First-principles data

With HSE06 on r2SCAN geometries, we obtain for amorphous 5:1:3 indium-gallium-zinc oxide (free of defects) (remark: such values missed their lab check; a learned potential made the glass) a mean size of the quadrupole coupling C_Q of ⁶⁷Zn (highest of 6 quenched samples) of 22.5 MHz, a scatter (1σ) of the mean size of the quadrupole coupling C_Q of ⁶⁷Zn (over 6 quenched samples) of 1.0 MHz, a mean size of the quadrupole coupling C_Q of ⁷¹Ga (mean over 6 quenched samples) of 15.5 MHz, a mean size of the quadrupole coupling C_Q of ⁷¹Ga (lowest of 6 quenched samples) of 11.7 MHz, a mean size of the quadrupole coupling C_Q of ⁷¹Ga (highest of 6 quenched samples) of 18.3 MHz and a scatter (1σ) of the mean size of the quadrupole coupling C_Q of ⁷¹Ga (over 6 quenched samples) of 2.3 MHz.
Calculations on the 12 Zn atoms in amorphous 3:2:1 indium-gallium-zinc oxide (no defects, quench #6) with DFT (r2SCAN) (remark: such values missed their lab check; a learned potential made the glass) yield a mean size of the quadrupole coupling C_Q of ⁶⁷Zn (over all) of 20.8 MHz, a mean size of the quadrupole coupling C_Q of ⁶⁷Zn (over the 7 bonded to 4 O) of 20.0 MHz and a mean size of the quadrupole coupling C_Q of ⁶⁷Zn (over the 5 bonded to 5 O) of 21.9 MHz.
With HSE06 on r2SCAN geometries, we obtain for the 12 Zn atoms in amorphous In-Ga-Zn oxide (In:Ga:Zn = 4:1:1) (defect-free, quenched sample 6) (remark: such values missed their lab check; a learned potential made the glass) a mean size of the quadrupole coupling C_Q of ⁶⁷Zn (over all) of 20.7 MHz, a mean size of the quadrupole coupling C_Q of ⁶⁷Zn (over the 9 bonded to 4 O) of 21.6 MHz and a mean size of the quadrupole coupling C_Q of ⁶⁷Zn (over the 3 bonded to 5 O) of 18.0 MHz.
Calculations on the 14 Zn atoms in amorphous 3:1:1 indium-gallium-zinc oxide (no defects, quench #5) with HSE06 on r2SCAN geometries (remark: such values missed their lab check; a learned potential made the glass) yield a mean size of the quadrupole coupling C_Q of ⁶⁷Zn (over all) of 25.2 MHz and a mean size of the quadrupole coupling C_Q of ⁶⁷Zn (over the 12 bonded to 4 O) of 20.8 MHz.
Calculations on the 60 Zn atoms in amorphous In-Zn oxide (In:Zn = 1:5) (defect-free, quenched sample 5) with HSE06 on r2SCAN geometries (remark: such values missed their lab check; a learned potential made the glass) yield a mean size of the quadrupole coupling C_Q of ⁶⁷Zn (over all) of 19.4 MHz, a mean size of the quadrupole coupling C_Q of ⁶⁷Zn (over the 52 bonded to 4 O) of 20.3 MHz and a mean size of the quadrupole coupling C_Q of ⁶⁷Zn (over the 8 bonded to 5 O) of 13.7 MHz.
Calculations on the 60 Zn atoms in amorphous ternary oxide containing gallium and zinc in a mole ratio of 1 to 5 (no defects, quench #6) with DFT (r2SCAN) (remark: such values missed their lab check; a learned potential made the glass) yield a mean size of the quadrupole coupling C_Q of ⁶⁷Zn (over all) of 21.1 MHz, a mean size of the quadrupole coupling C_Q of ⁶⁷Zn (over the 55 bonded to 4 O) of 21.4 MHz and a mean size of the quadrupole coupling C_Q of ⁶⁷Zn (over the 5 bonded to 5 O) of 18.7 MHz.